DFT results

With r2SCAN+rVV10, we obtain for the reaction Si-O + HBr → Si-Br + H-O of one molecule with one Si-O bond in amorphous SiO2 of ordinary density, built by bond switching (at one 1.64 Å bond picked for a low transition state, with the attacked Si bonded to 4 O, and the leaving O to 2 Si at an angle of 113° to the bond) (remark: barely checked against measurements; the glass is a bond-switching model; probably about 0.2 eV too low, to judge by coupled cluster on molecules; the highest of 2 saddles) a saddle-point energy (isolated molecule + pristine glass taken as zero) of 0.63 eV and an energy barrier relative to the most stable pre-reaction complex at the bond of 0.89 eV.